Relaxed structures from a DFT study of these cases:
- a regular As-As bond with added S near the interface of Al2O3 on As-terminated In0.5Ga0.5As(001)
- a regular As-As bond near the interface of Al2O3 on As-terminated In0.5Ga0.5As(001)

They can include metastable forms and reference structures, such as a clean host or a free molecule. Learned potentials proposed many of the starting structures, and made any amorphous part.

A periodic cell (Al58As56Ga24H4In24O81S, charge -2), relaxed in HSE06:
248
Lattice="11.849 0 0 0 11.7451 0 -0.5169 -0.4714 31.2563" pbc="T T T"
As 0.9 0.747 0.239
As 7.993 2.133 0.17
As 4.204 4.753 0.203
As 10.666 4.86 0.33
As 0.675 6.527 0.315
As 8.122 7.803 0.262
H 5.293 5.797 0.395
As 9.627 9.732 0.626
As 3.454 9.379 0.697
In 11.808 2.81 1.531
In 5.759 2.971 1.616
In 5.796 8.765 1.563
Ga 2.649 11.522 1.612
Ga 8.546 0.057 1.69
Ga 2.601 5.787 1.796
Ga 9.045 5.954 1.816
In 11.757 8.595 1.779
As 4.136 1.361 2.969
As 10.095 1.433 3.072
As 7.405 4.444 3.061
As 4.186 7.214 3.141
As 1.431 4.183 3.235
As 7.272 10.234 3.171
As 1.375 10.153 3.263
As 10.175 7.335 3.444
Ga 8.701 2.874 4.539
In 5.664 -0.032 4.601
Ga 2.863 2.786 4.616
In 5.731 5.745 4.634
Ga 2.811 8.681 4.626
In 11.587 11.653 4.621
In 11.733 5.692 4.726
Ga 8.679 8.789 4.707
As 7.324 1.412 6.035
As 1.427 1.343 6.054
As 4.188 4.248 6.115
As 10.042 4.276 6.108
As 1.457 7.234 6.121
As 7.305 7.261 6.092
As 4.123 10.207 6.088
As 10.05 10.219 6.157
Ga 8.671 -0.048 7.549
In 11.692 2.818 7.54
Ga 2.811 5.758 7.546
Ga 2.758 -0.093 7.58
In 5.775 2.822 7.61
Ga 8.691 5.794 7.56
In 5.727 8.745 7.554
In 11.676 8.705 7.58
As 10.075 1.371 8.995
As 1.416 4.325 8.99
As 4.16 7.235 8.993
As 10.056 7.25 9.042
As 7.316 10.22 9.003
As 4.144 1.369 9.053
As 7.337 4.338 9.054
As 1.4 10.191 9.055
In 5.75 -0.095 10.533
In 11.625 -0.089 10.524
Ga 8.739 2.843 10.466
Ga 2.787 2.902 10.484
In 11.657 5.749 10.498
In 5.718 5.807 10.529
Ga 2.802 8.69 10.468
Ga 8.659 8.747 10.49
As 7.364 1.415 11.94
As 1.376 1.464 11.895
As 1.433 7.221 11.912
As 4.196 10.109 11.937
As 4.141 4.344 12.011
As 10.087 4.254 11.963
As 7.303 7.279 11.978
As 9.996 10.21 11.972
Ga 2.799 -0.051 13.209
In 11.625 8.661 13.316
In 5.83 2.905 13.448
Ga 8.664 5.726 13.364
Ga 8.66 -0.028 13.495
In -0.162 2.853 13.533
Ga 2.757 5.826 13.5
In 5.755 8.709 13.577
As 1.302 10.335 14.548
As 4.18 1.338 14.675
As 10.075 7.135 14.74
As 10.069 1.413 15.019
As 1.39 4.367 15.02
As 7.321 4.417 14.976
As 4.066 7.287 15.034
As 7.358 10.246 14.999
Ga 2.676 9.081 16.112
Ga 2.884 2.762 16.219
Ga 8.893 8.679 16.259
In -0.204 -0.233 16.356
In 5.528 -0.131 16.395
Ga 8.732 2.979 16.471
In 11.505 5.778 16.482
In 5.697 5.853 16.611
As 0.735 8.023 17.347
As 1.891 0.884 17.543
H 8.41 0.32 17.68
As 7.319 1.379 17.735
As 4.589 3.662 17.688
As 7.555 7.286 17.697
As 10.693 9.534 17.788
As 3.475 10.692 17.798
As 10.063 4.417 18.21
H 1.177 7.841 18.781
S 4.316 8.732 19.449
Al 3.1 3.939 19.495
Al 8.598 5.947 19.722
O 1.467 4.611 19.825
Al 6.358 7.863 19.782
O 9.623 11.388 19.812
O 0.031 1.886 19.922
Al -0.104 3.686 19.862
Al 1.618 0.993 20.01
O 6.79 6.022 20.059
Al 7.45 1.605 20.194
O 4.524 0.219 20.343
O 6.989 9.452 20.26
Al 10.407 1.009 20.426
O 9.339 7.37 20.375
O 9.12 2.244 20.487
O 2.827 2.382 20.518
Al 8.327 10.523 20.549
Al 5.503 10.545 20.612
O 3.851 5.075 20.72
O 6.091 2.635 20.786
O 7.125 0.033 20.924
Al 4.507 1.801 20.862
O 1.165 -0.202 21.193
Al 5.457 5.732 21.157
Al 2.128 5.755 21.155
O 8.766 4.853 21.41
O 11.217 3.735 21.61
O 2.584 7.389 21.593
O 5.519 7.39 21.638
O 0.368 6.302 21.734
Al 9.907 8.171 21.754
O -0.257 8.845 21.911
Al 9.352 3.27 21.96
Al 4.078 8.324 22.042
O 9.178 9.825 21.965
O 10.528 0.8 22.242
O 4.729 10.027 22.176
Al 0.716 10.339 22.331
Al 6.226 3.166 22.535
O 6.313 4.958 22.541
Al 1.062 7.778 22.502
O 4.397 2.565 22.565
O 1.977 4.676 22.601
O 7.861 2.43 22.689
Al 0.177 4.888 22.707
Al 8.02 5.72 22.729
Al 2.757 3.171 22.905
O 9.104 7.113 23.034
Al 9.839 11.035 23.024
O 1.965 9.374 23.071
Al 11.45 1.889 23.323
O 1.309 2.307 23.345
O 10.148 3.025 23.672
Al 4.838 10.951 23.664
O 5.949 0.724 23.804
O 3.982 7.721 23.845
O 11.423 10.744 23.76
Al 7.577 1.334 24.036
O 8.554 -0.152 24.063
O 3.593 0.493 24.211
O 1.101 7.381 24.249
O 8.371 4.807 24.27
O 6.128 3.149 24.39
O -0.364 5.131 24.404
O 6.149 9.96 24.446
Al 4.69 1.913 24.506
O 6.96 6.747 24.614
Al 2.552 8.587 24.628
O 3.211 3.232 24.697
Al 8.694 7.414 24.76
Al 9.949 4.315 24.926
Al 5.238 7.143 24.898
O 8.98 9.093 24.885
O 3.771 9.956 24.947
O -0.054 1.374 25.011
Al 6.636 4.833 24.962
Al 7.773 10.256 25.005
Al 1.532 2.297 25.27
O 4.928 5.429 25.287
Al -0.133 -0.329 25.362
Al 0.698 6.163 25.462
Al 3.037 -0.334 25.737
O 7.985 1.65 25.774
Al 3.482 4.579 25.862
O 1.341 10.694 25.943
O 2.353 5.867 26.039
O 9.675 6.675 25.999
Al 5.332 9.84 26.054
O 4.975 1.949 26.311
O 1.02 3.568 26.318
O 2.465 1.236 26.366
O 5.267 8.093 26.411
O 2.204 8.399 26.391
O 10.37 0.021 26.501
O 9.875 3.445 26.46
Al 9.595 1.661 26.59
Al 6.616 2.448 26.604
O 6.85 4.216 26.641
O 7.093 10.257 26.646
O 4.421 11.086 26.961
O 0.242 6.666 27.187
Al 10.36 7.615 27.332
O 11.146 9.226 27.308
Al 1.129 9.515 27.385
O 3.513 3.804 27.492
Al 3.557 1.989 27.566
Al 2.19 6.97 27.551
Al 1.155 3.594 28.042
Al 10.674 10.824 27.997
Al 5.209 7.624 28.122
O 8.545 8.405 28.222
Al 7.758 9.983 28.243
O 6.958 2.039 28.288
Al 9.716 3.704 28.302
Al 6.778 4.875 28.262
O 3.863 6.508 28.298
O 9.442 1.909 28.37
O 0.514 11.081 28.415
O 6.618 6.612 28.474
O -0.468 4.125 28.649
O 1.902 2.087 28.697
O 1.761 5.231 28.729
O 1.815 8.442 28.726
O 9.092 11.089 28.717
Al 4.806 11.208 28.703
O 8.458 4.888 28.753
O 4.523 1.322 28.939
O 10.264 6.755 28.904
O 4.738 9.149 28.892
Al 3.651 4.855 28.984
Al -0.033 5.836 29.032
O 6.614 11.141 29.042
Al 8.029 0.809 29.124
Al 8.431 6.834 29.131
O 5.478 4.101 29.164
O 3.03 11.047 29.273
Al 1.586 0.429 29.393
Al 5.779 2.368 29.595
Al 3.082 9.288 29.648
H 9.489 9.474 30.443

A periodic cell (Al58As56Ga24H4In24O81S), relaxed in HSE06:
248
Lattice="11.849 0 0 0 11.7451 0 -0.5169 -0.4714 31.2563" pbc="T T T"
As 0.933 0.738 0.188
As 7.986 2.098 0.245
As 4.169 4.722 0.197
As 8.099 7.731 0.247
As 10.609 4.778 0.374
H 5.267 5.74 0.466
As 0.613 6.454 0.481
As 3.441 9.322 0.62
As 9.566 9.673 0.659
In 11.771 2.718 1.557
In 5.755 8.702 1.557
Ga 2.618 11.439 1.593
Ga 8.498 -0.017 1.744
In 5.69 2.905 1.664
Ga 8.967 5.895 1.831
Ga 2.587 5.687 1.871
In 11.646 8.555 1.88
As 4.066 1.274 3.001
As 10.052 1.353 3.115
As 7.337 4.377 3.103
As 4.136 7.162 3.173
As 7.205 10.151 3.204
As 1.372 4.089 3.279
As 1.337 10.096 3.283
As 10.081 7.237 3.504
Ga 8.629 2.788 4.573
In 5.584 11.616 4.635
Ga 2.783 2.68 4.665
In 5.646 5.666 4.677
Ga 2.734 8.595 4.665
In 11.522 11.555 4.668
In 11.654 5.589 4.763
Ga 8.579 8.697 4.757
As 1.342 1.246 6.119
As 7.241 1.316 6.072
As 4.041 10.113 6.139
As 4.099 4.157 6.159
As 9.957 4.183 6.159
As 1.37 7.136 6.16
As 7.203 7.175 6.159
As 9.955 10.127 6.201
In 5.674 2.71 7.643
In 11.585 2.71 7.595
Ga 2.704 5.643 7.595
Ga 8.586 5.69 7.604
In 5.611 8.64 7.629
In 11.558 8.581 7.604
Ga 2.661 11.534 7.631
Ga 8.563 11.596 7.599
As 4.046 1.256 9.107
As 9.957 1.27 9.06
As 1.308 4.207 9.065
As 7.228 4.227 9.099
As 4.03 7.12 9.068
As 9.945 7.136 9.1
As 1.276 10.059 9.087
As 7.197 10.125 9.083
Ga 8.61 2.74 10.524
Ga 2.672 2.753 10.542
Ga 2.622 8.542 10.524
Ga 8.541 8.632 10.539
In 11.506 11.52 10.543
In 11.521 5.617 10.555
In 5.599 5.674 10.57
In 5.613 11.539 10.622
As 1.246 1.299 11.954
As 7.242 1.324 12.028
As 1.247 7.085 12.028
As 7.176 7.156 12.028
As 3.983 9.991 11.981
As 9.888 10.092 12.029
As 9.963 4.124 12.054
As 4.017 4.211 12.07
Ga 2.582 11.51 13.327
Ga 8.549 5.626 13.415
In 11.435 8.533 13.44
Ga 8.572 -0.134 13.529
In 5.691 2.801 13.537
Ga 2.579 5.621 13.547
In 5.536 8.566 13.54
In 11.547 2.653 13.581
As 4.057 1.149 14.717
As 1.101 10.154 14.78
As 9.857 7.039 14.913
As 7.111 10.169 14.899
As 3.886 7.12 15.042
As 1.266 4.103 15.096
As 7.241 4.317 15.063
As 9.999 1.215 15.154
Ga 8.407 8.565 16.219
Ga 2.609 8.926 16.229
Ga 2.771 2.463 16.292
In 5.444 -0.236 16.451
Ga 8.657 2.839 16.517
In 11.463 5.665 16.477
In 5.48 5.656 16.563
In 11.45 11.263 16.683
S 6.57 7.77 17.504
H 8.301 0.237 17.726
As 4.504 3.466 17.704
As 0.976 7.567 17.695
As 1.911 0.481 17.776
As 7.221 1.306 17.792
As 3.573 10.396 17.942
As 9.699 9.616 17.952
As 9.93 4.395 18.208
H 1.927 6.816 18.6
As 10.79 7.784 19.043
Al 3.038 3.984 19.446
O 9.783 -0.032 19.695
O 6.795 5.869 19.697
O 1.445 4.697 19.778
Al 6.859 7.9 19.815
Al -0.133 3.823 19.863
Al 8.565 5.763 19.886
O 0.119 2.051 19.954
O 6.907 9.688 19.991
Al 1.647 1.091 20.125
Al 7.562 1.753 20.215
Al 8.521 10.632 20.19
O 4.689 0.375 20.367
Al 10.498 1.211 20.533
O 9.194 2.445 20.523
O 2.85 2.465 20.489
O 3.851 5.197 20.537
O 8.504 7.492 20.508
O 6.169 2.792 20.729
Al 5.837 10.907 20.744
Al 4.568 1.987 20.791
Al 5.493 5.804 20.847
O 7.356 0.145 20.927
O 5.44 7.58 20.994
Al 2.188 5.901 21.051
O 1.28 -0.044 21.354
O 2.718 7.57 21.435
O 8.76 5.017 21.523
Al 10.018 8.291 21.473
O 11.198 3.961 21.588
O 0.487 6.469 21.629
O 9.266 9.925 21.689
Al 9.393 3.427 22.014
Al 4.209 8.398 22.017
O -0.17 9 21.991
O 4.878 10.09 22.058
O 10.601 0.877 22.279
Al 6.249 3.409 22.448
O 6.29 5.214 22.364
Al 1.186 7.927 22.428
Al 0.79 10.473 22.434
O 4.432 2.743 22.487
O 2.045 4.814 22.512
Al 0.243 5.072 22.637
O 7.87 2.637 22.652
Al 8.015 6.032 22.814
Al 2.797 3.317 22.915
O 9.459 7.21 22.89
O 2.099 9.466 23.058
Al 9.82 10.87 23.094
Al -0.374 1.932 23.387
O 1.328 2.481 23.396
Al 4.893 11.044 23.604
O 5.985 0.831 23.705
O 10.177 3.114 23.676
O 4.228 7.794 23.721
O -0.359 10.873 23.805
O 8.587 0.064 23.955
Al 7.591 1.509 23.97
O 3.647 0.582 24.145
O 7.217 7.193 24.131
O 1.365 7.361 24.117
O 6.16 3.248 24.288
O 8.389 4.973 24.332
O -0.303 5.245 24.337
Al 4.745 2.006 24.446
O 9.172 9.5 24.413
O 6.247 10.107 24.389
Al 8.976 7.777 24.503
Al 2.715 8.625 24.576
O 3.334 3.39 24.674
Al 5.548 7.291 24.762
Al 10.022 4.41 24.893
O 3.885 10.036 24.876
Al 7.856 10.498 24.932
O -0.017 1.504 25.09
Al 6.777 4.698 25.07
Al 1.574 2.447 25.281
O 5.243 5.591 25.27
Al 0.924 6.15 25.336
Al -0.071 -0.217 25.402
Al 3.118 -0.239 25.684
O 8.006 1.727 25.761
Al 3.739 4.714 25.84
O 9.7 7.063 25.89
O 1.435 10.813 25.918
O 2.579 5.964 25.966
Al 5.45 9.933 26.004
O 2.551 1.361 26.301
O 5.05 2.021 26.261
O 1.072 3.756 26.287
O 5.46 8.172 26.314
O 2.339 8.51 26.327
O 9.93 3.547 26.434
O 10.383 0.075 26.492
Al 9.646 1.739 26.559
O 7.261 10.327 26.579
Al 6.672 2.385 26.735
O 6.91 4.149 26.722
O 0.399 6.769 26.926
O 4.519 11.174 26.894
Al 10.675 7.612 27.216
O 11.237 9.308 27.269
Al 1.227 9.618 27.329
Al 3.609 2.101 27.538
O 3.634 3.921 27.462
Al 2.249 7.057 27.481
Al 1.196 3.714 28.017
Al 5.303 7.682 28.041
Al 10.724 10.883 28.001
O 9.478 1.987 28.335
Al 9.776 3.766 28.29
Al 6.841 4.894 28.323
O 3.93 6.589 28.256
Al 7.8 10.081 28.252
O 7.004 2.086 28.408
O 6.676 6.628 28.398
O 8.476 8.517 28.382
O 0.573 11.187 28.358
O 1.955 2.19 28.637
O -0.415 4.164 28.687
O 8.545 4.97 28.735
O 1.778 5.347 28.722
O 1.863 8.513 28.653
O 9.155 11.164 28.748
Al 4.848 11.278 28.653
O 10.41 6.812 28.8
O 4.793 9.211 28.795
O 4.555 1.397 28.897
Al 3.712 4.951 28.985
O 6.645 11.229 28.993
Al 8.507 6.905 29.077
Al 8.101 0.865 29.19
O 5.527 4.158 29.23
O 3.082 11.101 29.217
Al -0.004 5.806 29.303
Al 1.646 0.511 29.355
Al 3.147 9.331 29.588
Al 5.775 2.411 29.684
H 9.47 9.438 30.492
